Simulation summary

Task: estimate the r2SCAN+rVV10 and r2SCAN result for tetragonal GaAgSiSe$_{4}$ in I$\bar{4}$, #82 (remark: signs depend on the cell's orientation).
Answer: piezoelectric stress coefficient (e14) 0.17 C/m², piezoelectric stress coefficient (e15) -0.05 C/m², piezoelectric stress coefficient (e31) -0.01 C/m² and piezoelectric stress coefficient (e36) 0.07 C/m²

Q: What does r2SCAN+rVV10 and r2SCAN give for monoclinic CdZn$_{2}$Te$_{3}$ (cadmium zinc telluride) in Cc, #9 (remark: signs depend on the cell's orientation)?
A: The piezoelectric stress coefficient (e11) is -0.01 C/m², the piezoelectric stress coefficient (e12) is 0.01 C/m², the piezoelectric stress coefficient (e13) is 0.01 C/m², the piezoelectric stress coefficient (e15) is 0.00 C/m², the piezoelectric stress coefficient (e24) is -0.01 C/m² and the piezoelectric stress coefficient (e26) is 0.01 C/m².

Task: estimate the r2SCAN+U and PBEsol+U result for monoclinic Sr$_{3}$TiMo$_{2}$O$_{9}$ (strontium titanium molybdenum oxide) in C2, #5 (remark: signs depend on the cell's orientation).
Answer: piezoelectric stress coefficient (e14) -0.23 C/m², piezoelectric stress coefficient (e16) 0.37 C/m², piezoelectric stress coefficient (e21) 0.17 C/m², piezoelectric stress coefficient (e22) 0.69 C/m², piezoelectric stress coefficient (e23) 0.19 C/m² and piezoelectric stress coefficient (e25) -0.07 C/m²

Task: estimate the r2SCAN+rVV10 and r2SCAN result for tetragonal Ga$_{2}$AlSb$_{3}$ (gallium aluminum antimonide) in I$\bar{4}$m2, #119 (remark: signs depend on the cell's orientation).
Answer: piezoelectric stress coefficient (e15) -0.17 C/m² and piezoelectric stress coefficient (e31) -0.17 C/m²